Calculated properties

Crystal & Space group & Method & Result \\
\hline
hexagonal Ga$_3$Lu$_5$ & #193 & r²SCAN & color coordinate L* 78; a* -3; CIE b* 3; C*$_{ab}$ 4 \\
cubic MnTe$_4$Zn$_3$ & #215 & r²SCAN+rVV10 & E$_{form}$ -0.5 eV/atom \\